CaZn3O4 (Cm) was studied in DFT (r2SCAN) (remark: signs depend on the cell's orientation), where its ions' part of the Pockels coefficient (r13) equals 0.04 pm/V, its ions' part of the Pockels coefficient (r51) equals 0.09 pm/V, its ions' part of the Pockels coefficient (r33) equals -0.13 pm/V, its ions' part of the Pockels coefficient (r23) equals -0.49 pm/V, its ions' part of the Pockels coefficient (r62) equals 0.20 pm/V and its ions' part of the Pockels coefficient (r21) equals -0.03 pm/V.

Within DFT (r2SCAN), hexagonal TiFe$_{6}$Ge$_{6}$ (P6/mmm, #191) (remark: may be too low, without LO-TO splitting) is found to have a highest phonon frequency of 340 cm-1.